First-principles data

We ran PET-MAD, on structures that it relaxed and DFT didn't on a (101)-oriented BaZn2Sb2 surface (#62) (remark: on (101), O next to Ba, H to Ba and Sb) and found that its activation energy for H2O* dissociation (ML potential energies and geometries) is 0.76 eV, its MLIP transition-state energy for H2O dissociation on MLIP-relaxed structures is -0.35 eV and its machine-learned force field (MLFF) energy of side-by-side H2O dissociation products at MLFF-optimized geometries is -0.50 eV.